Computed values

With HISS + one-dimensional multiphonon theory with HSE06 coupling, we obtain for the (F(O)–H(i)) defect complex in sapphire (aluminum(III) oxide) (net spin 1 μB at charge +1 and 0 μB at charge 0) (remark: one charge is never the lowest (negative U); one vibration describes it poorly; such values missed their lab check badly, and real capture can be far faster) a direct multiphonon capture cross-section at 300 K (hole capture at charge 0) of 4.5e-19 cm².
With harmonic transition-state theory on RPBE//rev-vdW-DF2, we obtain for the reaction SiH3CH3* → CH3* + SiH3* on Si-terminated PtSi(011) (axes b < a < c) precovered with 3.8 CH3 per nm² (1.58 nm² cell) a log10 of the backward rate constant in s⁻¹ (300 °C, per site at unit coverages) of -11.8 and a log10 of the reaction probability per collision from the gas (300 °C, if the layer doesn't block it) of -19.8.